Simulation summary

[DD-RSH-CAM] monoclinic Al7BN8 [Cm, #8], Bi substituting for Al, ordered alloy, Wyckoff position 4b, coordinated by 4 N at an average distance of 1.88 Å: minimum Bi–N interatomic distance in charge state -1 = 2.15 Å, off-center distance of the Bi dopant, charge state -1 = 0.23 Å, minimum Bi–N interatomic distance in charge state -2 = 2.17 Å, off-center distance of the Bi dopant, charge state -2 = 0.29 Å